Task: estimate the HSE06 result for Sr2ZnAsP in Cmc21.
Answer: calculated smallest valence-to-conduction band separation at the same k-point 1.25 eV